DFT results

Task: estimate the r2SCAN+rVV10 result for an M-phase (P21/c) Hf0.5Zr0.5O2 (111) film with 6 layers of metal ions and vacuum on both sides (Hf and Zr in alternate planes, bare, doped with 1 Ti for Hf per 49 Å² cell, dopants in the second cation layer) (remark: this method missed its lab check).
Answer: segregation energy ΔE_seg with respect to the slab's middle layers (negative values favour segregation) -0.158 eV per Ti